First-principles data

We ran PBEsol ΔSCF on HSE06 geometries on an O atom (bonded to 2 Al at 1.76 to 1.79 Å and 1 Ga at 2.06 Å; 2.5 Å from the defect's centre; 1.1 Å into the amorphous Al2O3 from the interface at the Ga face (0001) of Al0.25Ga0.75N) at an O vacancy (charge +2; 3.0 Å into the amorphous Al2O3 from the interface at the Ga face (0001) of Al0.25Ga0.75N) in a stack of Al<sub>2</sub>O<sub>3</sub> layer on the (0001) surface of Al<sub>0.25</sub>Ga<sub>0.75</sub>N (remark: atoms' shifts narrowly missed their lab check; one small model of the interface; the glass has partly ordered) and found that its core-level shift (CLS) of O 1s from its mean binding energy inside the pristine (defect-free) amorphous Al<sub>2</sub>O<sub>3</sub> is 0.81 eV, its initial-state contribution to the O 1s core-level shift relative to the mean line position inside defect-free amorphous Al<sub>2</sub>O<sub>3</sub> is 1.22 eV and its screening contribution to the O 1s binding-energy shift with respect to the average inside the a-Al<sub>2</sub>O<sub>3</sub> without the defect is -0.41 eV.

When Al on Ge's site next to Si on Ge's site in alpha-quartz GeO2 (P3121) (charge 0, spin 1/2, about C1 symmetry, nucleus: O with 1 Si at 1.60 Å and 1 Al at 1.70 Å, 2.72 Å from the atom with the most spin) is calculated with HSE06 (remark: HSE06, which gave the structure, may spread the hole too far), the N<sub>p</sub>↑ − N<sub>p</sub>↓ in the atom's PAW sphere is 0.034 electrons.

When a nearest-neighbor Si<sub>Zr</sub>–Ge<sub>Zr</sub> pair in monoclinic ZrO<sub>2</sub> (charge -1, spin 1/2, about C1 symmetry, nucleus: Zr with 7 O at 2.05 to 2.27 Å, 3.64 Å from the atom with the most spin) is calculated with PBEsol on HSE06 geometries (remark: this charge is never the stable one; the isotropic part lacks core polarization), the ⁹¹Zr anisotropic hyperfine coupling constant b (A∥ = a + 2b) is -1.30 MHz.

We ran ωB97M-V/SMD//B3LYP-D4 on the aqueous cleavage of the Ta-O bond of TaO(OH)2-OTaO(OH)2 (a cluster model of Ta2O5) by HF2⁻ (2 further explicit waters, etchant at 1 mol/L, a path on which the metal first binds the new group) (remark: this method missed its lab check; in ωB97M-V/SMD it lies below a neighboring minimum, so is no barrier from that side; includes the metal's uptake of water; the metal may hold too few waters; forms with a further bridge, which can be much lower, were left out) and found that its ΔG‡(TS1) vs. separated reactants (Ta–F formation + H transfer, 25 °C) is -45.8 kJ/mol.

When an O atom (neighbours Ga at 1.81 Å (which has 4 O), Ga at 1.90 Å (4 O), Zn at 1.93 Å (3 O); 2.77 Å from the defect) at an O vacancy holding one H (charge +1; as H on metal; the missing O was bonded to 2 Ga and 1 Zn; nearest metals Ga at 1.6 Å, Zn at 2.3 Å, Ga at 2.8 Å, Ga at 2.8 Å and Ga at 3.2 Å) in amorphous Ga-Zn-O with Ga:Zn = 5:1 is calculated with HSE06 on r²SCAN geometries (remark: such values missed their lab check; a learned potential made the glass), the ¹⁷O QCC (C_Q) is 5.43 MHz and the quadrupolar asymmetry parameter η<sub>Q</sub> is 0.88.

When a vanadium-on-Zn substitution in zinc-blende ZnS (net spin 2 μB at charge +1 and 3 μB at charge 0) is calculated with r²SCAN, the offset ΔQ of the potential energy curve minima for charge states +1 and 0 is 2.44 amu^½ Å and the largest atom displacement on changing charge state, +1/0 is 0.23 Å.

We ran rev-vdW-DF2 on r²SCAN+rVV10 geometries on the reaction Si-CH3 + H2S → Si-SH + CH4 of one molecule with one Si-CH3 bond in porous organosilicate glass (SiCOH) with two methyl groups to three Si (modelled as Si27C18O45H54) (mean over 3 typical bonds) (remark: the same calculation in r2SCAN+rVV10 missed its lab check on reaction energies; the glass is a bond-switching model) and found that its reaction energy (relative to the gas-phase molecule and pristine glass, by-product in the gas phase, negative if exothermic) is -0.60 eV.

We ran HSE06 ΔSCF on r²SCAN geometries on amorphous Ga-Zn-O with Ga:Zn = 1:1 (defect-free, quenched sample 4) (remark: such values missed their lab check; a learned potential made the glass) and found that its Δ[E<sub>B</sub>(O 1s) − E<sub>B</sub>(Ga 2p)] (mean binding energies, relative to crystalline β-Ga<sub>2</sub>O<sub>3</sub>) is -0.13 eV and its mean O 1s − Zn 2p core-level binding energy difference minus that of crystalline ZnO is -0.14 eV.

We ran PBEsol on PtAl2 (Fm-3m) (fluorite-type structure, in compression along [100], other stresses relaxed) (remark: past the first instability in r2SCAN) and found that its true compressive stress at 24% compression is 62.8 GPa, its true compressive stress at 26% compression is 76.0 GPa, its true compressive stress at 28% compression is 91.2 GPa and its true compressive stress at 30% compression is 108.0 GPa.

We ran r²SCAN+rVV10 on the reaction Hf-O + NH3 → Hf-NH2 + H-O of one molecule with one Hf-O bond in HfAl<sub>2</sub>O<sub>5</sub> (amorphous) (at one 2.12 Å bond picked as typical, with the attacked Hf bonded to 6 O, and the leaving O to 2 Al and 1 Hf at angles of 117° and 132° to the bond, in the product) (remark: a learned potential made the glass; other bonds change too; the attacked bond doesn't fully break) and found that its partial charge of the attacked hafnium from Bader analysis is 2.65 e, its Bader effective charge of the departing O atom is -1.42 e, its net atomic charge of the molecule's N from Bader analysis is -1.51 e and its net Bader charge on the transferring H is 0.65 e.

When the point defect Ga<sub>i</sub> in TaC (Fm-3m) is calculated with RPBE on r²SCAN geometries (remark: not checked against measurements; it pushes an atom of C off its site), the Ga defect formation energy (reference: elemental bulk Ga) is 8.75 eV.

When a nearest-neighbor Si<sub>Al</sub>–Be<sub>Al</sub> pair in zinc-blende AlAs (charge 0) is calculated with r²SCAN (remark: such values missed their lab check; one k-point can split like atoms by about 0.3 eV), the As 3d E<sub>B</sub>(defective) − E<sub>B</sub>(pristine) in the initial-state picture for an atom 1.3 Å from the defect centre is 0.29 eV, the initial-state As 3d core-level binding-energy shift relative to the perfect crystal, averaged over 2 atoms 3.0 Å from the defect center is -0.30 eV, the initial-state As 3d core-level binding-energy shift relative to the perfect crystal, averaged over 2 atoms 3.1 Å from the defect center is 0.52 eV, the As 3d E<sub>B</sub>(defective) − E<sub>B</sub>(pristine) in the initial-state picture for an atom 4.1 Å from the defect centre is -0.31 eV and the As 3d E<sub>B</sub>(defective) − E<sub>B</sub>(pristine) in the initial-state picture for an atom 4.2 Å from the defect centre is 0.56 eV.

We ran ωB97M-V//ωB97X-D3(BJ) on the gas-phase ion-pair formation e⁻ + W(CO)4(thf) → W(CO)3(thf)⁻ + CO⁺ + e⁻ (thf: tetrahydrofuran) (remark: not checked against measurements) and found that its thermodynamic threshold (T = 0 K) is 15.23 eV.

We ran harmonic transition-state theory on optB88-vdW//rev-vdW-DF2 on the reaction Al(CH3)2Cl* → Al(CH3)2* + Cl* on Al-terminated RuAl(100) precovered with 6.5 CH3 per nm² (1.07 nm² cell) (remark: the same calculation in rev-vdW-DF2 missed its lab check on clean surfaces' barriers; an adsorbed state may be short-lived; the saddle has no imaginary mode on a rigid slab; the layer rearranges into a higher form than its reference, and a lower one may exist; may be too fast, as any rise to the separated fragments isn't counted) and found that its log10 of the forward rate coefficient in s⁻¹ at 200 °C is -3.7, its log10 of the forward rate coefficient in s⁻¹ at 300 °C is -1.5 and its log10 of the forward rate coefficient in s⁻¹ at 400 °C is 0.1.

When an O atom (bonded to 2 In and 1 Ga at 1.87 to 2.12 Å) in amorphous In-Ga-O with In:Ga = 1:1 (defect-free, quenched sample 8) is calculated with HSE06 on r²SCAN geometries (remark: such values missed their lab check; a learned potential made the glass), the ¹⁷O QCC (C_Q) is 6.50 MHz.

We ran PBEsol ΔSCF on r²SCAN+rVV10 geometries on a Ru atom (bonded to 4 O, and to As of the surface) of intact adsorbed RuO4 on clean In<sub>0.5</sub>Ga<sub>0.5</sub>As(110) slab (coverage 0.69 per nm²) (remark: its lab check passed, but had no case like this; the alloy is an ordered stand-in; its calibration, in a metal, may not carry over; a bond of the surface opens; less sure, as electrons probably drifted into a level that the hole pulls down; less sure for a transition metal in a compound) and found that its Ru 3d5/2 core-level binding energy (CLBE, from the surface's pre-adsorption vacuum level, aligned to one measured peak) is 287.96 eV.